Computed values

formula  theory  Sn-S distance to the leaving ligand in the reactant [Å]  total Wiberg-Mayer bond order to the leaving ligand  relaxed force constant of the bond that breaks [N/m]  Bader charge on the leaving ligand in the reactant [e]  electronic dissociation energy to unrelaxed fragments [kJ/mol]
gas-phase reaction SnCl3(SH) → SnCl3 + SH  PBE0-D3(BJ)  2.366  0.94  213  -0.34  284
gas-phase reaction SnCl4(SMe2) → SnCl4 + Me2S  PBE0-D3(BJ)  2.739  0.39  45  0.18  106
gas-phase reaction SnH3(SMe) → SnH3 + SMe  PBE0-D3(BJ)  2.396  0.94  195  -0.43  293